First-principles data

FeS (iron sulfide) (P4/nmm), +0.8% biaxial strain in the (001) plane; PBE+D3(BJ); D(E) averaged from about 0.2 eV below to about 0.2 eV above EF 0.534 states/eV per atom; average vF 3.015 10⁵ m/s; strain energy 1.153 meV per atom; average in-plane stress (tensile positive) 1.841 GPa
cubic spinel CuO₄Rh₂, +1.5% uniaxial strain along [110], other dimensions held; AM05 (remark: doubtful); D(E) averaged from about 0.4 eV below to about 0.4 eV above EF 0.657 states/eV per atom; spin polarization near the Fermi level -18.24 %
TaMo₂C₃ (tantalum molybdenum carbide) (P6̄m2), +0.8% uniaxial strain along [0001]; GGA-PBE; D(E) averaged from about 0.4 eV below to about 0.4 eV above EF 0.404 states/eV per atom; strain energy 1.531 meV per atom; stress along the uniaxial loading direction (positive for tension) 5.778 GPa
Al₄As₅Ga₂P (Cm); GFN1-xTB (tight binding); Voigt–Reuss–Hill shear modulus 30.71 GPa; E_Hill 79.54 GPa; ν_VRH 0.295; Vickers hardness (empirical model) 4.638 GPa; polycrystalline longitudinal sound velocity 5.094 km/s; polycrystalline shear wave velocity 2.748 km/s
GeMg₂N₄Si (Pc), +2.4% uniaxial strain along [100]; GGA-PBEsol; longest N–neighbour distance in the first coordination sphere 2.136 Å; average transverse strain -0.488 %
KLaTi₂O₆ (potassium lanthanum titanium oxide) (P4/mmm), on the lattice of KLaHf2O6; HSE06 hybrid DFT; calculated minimum vertical band gap 3.207 eV
BrClF₂Pb₂ (P4mm), -3% uniaxial strain along [100]; r2SCAN meta-GGA; electron band mass 0.47 m_0
LiBiCl4, sheet; DFT-LDA; electron affinity χ 4.62 eV
WTi₃O₈ (tungsten titanium oxide) (C2/m); DFT-LDA (remark: doubtful); V/N 10.4 Å³ per atom
Mg3CuO4 (C2/m); vdW-DF-C09 (remark: doubtful: it includes the strain energy of another functional's geometry); formation energy from the elements -2.45 eV per atom
PtAg3 (Pm-3m); PET-OMat-S (machine-learned potential); polycrystalline longitudinal sound velocity 3.659 km/s; polycrystalline shear wave velocity 1.684 km/s; θD from the mean sound velocity 219.6 K
Hf₂N₂S (P3̄m1); PET-OMAD-S+D3(BJ) (machine-learned potential); formation energy from the elements -1.99 eV per atom